Calculated properties

| Compound | Symmetry | Case | Method | Remark | Highest spin magnetic moment among all atomic sites [μ_B] |
|---|---|---|---|---|---|
| rhombohedral BaNi4O8 | R-3m | Mg_{Ni} (site 2 of 2), 1 in every 8 substituted | r²SCAN+rVV10 | doubtful: the cells may differ in a second way, such as a distortion that only some of them made, so their differences needn't come from the stated change | 0.849 |